Computed values

crystal & space group & system & theory & remark & result \\
\hline
elementary step SiH3N(CH3)2* → SiH2N(CH3)2* + H* on CoSi2(111) (Si termination) with acac pre-adsorbed at 3.4 per nm² & - & 1.49 nm² cell, acac: acetylacetonate & harmonic transition-state theory on r2SCAN+rVV10//rev-vdW-DF2 & the same calculation in rev-vdW-DF2 missed its lab check on clean surfaces' barriers; the surface itself rearranges; the layer rearranges into a lower form than its reference; an adsorbed state may be short-lived; it may split as it lands; the layer has a lower arrangement that the search missed; counts from the reactant's rearranged layer; the top may be too high, as its layer is in a higher form than the reactant's; may be too fast, as any rise to the separated fragments isn't counted & decadic logarithm of the forward rate coefficient in s⁻¹ at 200 °C -6.6; decadic logarithm of the forward rate coefficient in s⁻¹ at 300 °C -3.9; decadic logarithm of the forward rate coefficient in s⁻¹ at 400 °C -1.9 \\
amorphous-phase SrTiO3 & - & reaction Sr-O + H2 → Sr-H + H-O of one molecule with one Sr-O bond, single typical site, bond length 2.48 Å, first shell of target Sr: 6 O, of leaving O: 1 Ti and 3 Sr, angles to the bond at O: 99°, 110°, 149° & transition-state theory on r2SCAN+rVV10 & not checked against measurements; a learned potential made the glass; other bonds change too; the search is unsure in glasses with a metal; reducing the cations instead may be far more favourable; the attacked bond doesn't fully break; no tunnelling or back reaction & log10 of the first-order rate constant in s⁻¹ at 400 °C for a molecule adjacent to the bond 2.5; decadic logarithm of the rate in s⁻¹, normalised per bond, with the dissolved molecules in equilibrium with 1 bar of gas at 400 °C -8.6; log10 of the first-order rate constant in s⁻¹ at 900 °C for a molecule adjacent to the bond 6.8; decadic logarithm of the rate in s⁻¹, normalised per bond, with the dissolved molecules in equilibrium with 1 bar of gas at 900 °C -2.1 \\
HfO4Si & I4_1/amd, #141 & antimony dopant on a hafnium site, N↑ − N↓ equivalent to 0 μB at q = -3 and 1 μB at q = -4 & r2SCAN & one charge is never the lowest (negative U); such barriers missed their lab check, and real ones can be far lower & classical barrier for electron capture at charge state -3 (configuration-coordinate diagram) 0.25 eV \\
clean Mo(110) surface & - & C atom (bonded to 3 H and C; one of 4 alike) of intact adsorbed Hf(NEtMe)4, coverage 0.65 × 10¹⁴ cm⁻² & r2SCAN on r2SCAN+rVV10 geometries & - & ground-state Bader charge of C 0.00 e; range of initial-state C 1s core-level shifts among like atoms (max − min) 0.22 eV \\
hydroxylated hexagonal La2O3(0001) with a surface OH concentration of 10.0 × 10¹⁴ cm⁻² & - & C atom (in CHO2; bonded to H and 2 O) of reacted HCOOH (split into CHO2 (on La) and H (on O)), coverage 0.83 × 10¹⁴ cm⁻² & r2SCAN+rVV10 & one of several forms of this termination; the surface is metastable, as it has a lower form; other products may be lower & length of the C–H bond 1.11 angstrom; minimum C–O bond length 1.24 angstrom; d_max(C–O) 1.28 angstrom; height along the surface normal, measured from the adsorbate-free slab's topmost heavy atom 1.8 angstrom \\
α-cristobalite SiO2(101) with 4.9 single silanols per nm² & - & band of the Si-O stretch of OH bonded to Si (mixed with the bend of OH bonded to Si; motion of the slab's own bonds; one mode per cell) at the reacting site before the step O-MoCl3(OH)* + H2O → O-MoCl2(OH)2* + HCl (earlier: MoCl5 binds at O-H and loses Cl as HCl, then H2O replaces the grafted group's Cl with OH, releasing HCl), 1.6 nm² cell & PBEsol & - & avg. bond length (stretching bonds) 1.630 angstrom \\
amorphous In-Zn oxide (In:Zn = 2:1) & - & O atom (bonded to 2 In and 1 Zn; to 2 In and 2 Zn without the defect; 3.45 Å from the defect) at interstitial H (charge -1; as a hydroxyl; nearest metals Zn at 2.3 Å, In at 2.5 Å, In at 2.7 Å, In at 2.8 Å and In at 2.9 Å) & LAK on r2SCAN geometries & such values missed their lab check; a learned potential made the glass; it may ionize in a larger cell; metals trap two of the electrons, and in HSE06 such forms are almost never as stable as charge +1 & ¹⁷O quadrupole coupling C_Q (eQV_zz/h) 4.68 MHz \\
the gas-phase dissociation Y(vinyl)3⁺ (rearranged) → Y(vinyl)2 + C2H3⁺ & - & - & ωB97M-V//ωB97X-D3(BJ) & not checked against measurements & reaction energy for dissociation at 0 K 6.85 eV \\
amorphous-phase As2Se3 & - & reaction As-As + HCl → As-Cl + H-As of one molecule with one As-As bond, at one 2.53 Å bond picked for a low product, with the attacked As bonded to 2 Se and 1 As, and the leaving As to 1 Se and 2 As at angles of 85° and 95° to the bond & r2SCAN on r2SCAN+rVV10 geometries & barely checked against measurements; a learned potential made the glass; probably about 0.2 eV too low, to judge by coupled cluster on molecules & transition state energy E_TS (referenced to the free gas and pristine glass) 1.71 eV; barrier to reaction from the molecule's energetically most favourable state beside the bond 1.40 eV \\
amorphous oxide of Ga and Zn in the atomic ratio 1:2 & - & O atom (bonded to 4 Zn; 3.83 Å from the defect) at interstitial H (charge +1; as a hydroxyl; nearest metals Zn at 2.4 Å, Ga at 2.4 Å, Zn at 2.5 Å, Zn at 2.7 Å and Ga at 2.9 Å) & HSE06 on r2SCAN geometries & such values missed their lab check; a learned potential made the glass & ¹⁷O quadrupole coupling C_Q (eQV_zz/h) 4.34 MHz \\
clean RuAl(110) & - & ordered monolayer of the carboxylic acid C13H26O2 (R-COOH → RCOO* + ½ H2, R = dodecyl), 3.19 × 10¹⁴ molecules/cm², 2 per cell & rev-vdW-DF2 & r2SCAN+rVV10's magnetism here may be an artefact & total number of gauche linkages in the tails 0 per cell; average number of bonds formed with the substrate 2 per molecule; bond distance between the adsorbate O and the surface Al 1.88 angstrom; average O(molecule)–Ru(surface) bond distance 2.13 angstrom \\
the second intermediate in the aqueous cleavage of the Si-C bond of Si(OH)3-CH3 (a cluster model of a low-k organosilicate) by acid hydrolysis with H3O⁺ & - & 2 further explicit waters, etchant at 1 mol/L, dissociative path; at this point: with the bond broken and nothing in its place & B3LYP-D4/C-PCM & - & Si–C(leaving group) distance 3.108 angstrom \\